Calculated properties

At the DFT-HSE06 level, an iron dopant on a silicon site in 4H-CSi (4H polytype, charge +1, spin 3/2, on the hexagonal site of Si, about C3v symmetry, nucleus: C with 3 Si at 1.89 to 1.91 Å and 1 Fe at 1.95 Å, 1.95 Å from the atom with the most spin, mean of 3 alike) (remark: the ground state is unsure) shows a carbon-13 contact hyperfine coupling of -8.32 MHz, an anisotropic ¹³C HFC A_aniso (A∥ = A_iso + 2A_aniso) of -4.74 MHz, a spin-up minus spin-down electron count in the atom's Voronoi cell of -0.143 electrons, a l = 0 projected spin population in the atom's PAW sphere of -0.007 electrons and a p-orbital spin population in the atom's PAW sphere of -0.095 electrons.